Compound & Space group & Theory & Result \\
\hline
CdZn4O5 & I4/mmm & HSE06 & computed min. direct gap 3.184 eV \\
triclinic AgSnI$_{3}$ & P1, triclinic & TASK & m$_{h}$* (harmonic average over directions) 0.632 mₑ \\
tetragonal Ga$_{5}$P$_{2}$As$_{3}$ & I$\bar{4}$m2, tetragonal & r2SCAN-L & mean atomic volume 22 Å³ per atom \\
orthorhombic SnCSi$_{6}$ & Pmm2, orthorhombic & LDA+SOC & D(E) averaged from about 0.4 eV below to about 0.4 eV above E$_{F}$ 0.125 states/eV per atom \\